Calculated properties

formula	space group	theory	bulk elastic modulus [GPa]
Sc5GeTe5	C2/m	r²SCAN	58
Cs6RbAs	C2/c	r²SCAN	2
Ca3Cr2O7	Cmc21	r2SCAN+U	164
Ca3Fe2Zr2SiO12	I41/acd	r²SCAN	128
AgAu7	Fm-3m	r²SCAN	147
Pt2AgCd4	R-3m	r²SCAN	106
TaZnAl	Amm2	r²SCAN	168
Li2Sn2S3	C2/m	r²SCAN	28